Simulation summary

Task: estimate the MACE-MPA-0 (machine-learned potential) result for CaCdOS (P63mc) (on the lattice of CaZnOS).
Answer: single-crystal elastic constant C44 17.02 GPa, Poisson's ratio (Voigt–Reuss–Hill average) 0.403, polycrystalline longitudinal sound velocity 5.432 km s⁻¹, polycrystalline shear wave velocity 2.194 km s⁻¹ and Debye temperature derived from elastic moduli 283.9 K